First-principles data

[rev-vdW-DF2] CH3CH adsorbed on the Hf/N-terminated HfN(100) surface: smallest bond length between C of the adsorbate and Hf of the surface = 2.33 Å, d(C–H) in the adsorbate = 1.11 Å, C–C bond distance in the adsorbate = 1.53 Å
[r2SCAN+rVV10] ZnMe2 adsorbed on bare monoclinic HfO2(-111), intact molecule, surface coverage 0.76 nm^-2: shortest C_ads–Hf_surf bond distance = 2.63 Å, shortest Zn_ads–O_surf bond distance = 2.10 Å, largest Δr(Zn–C) upon adsorption = 0.128 Å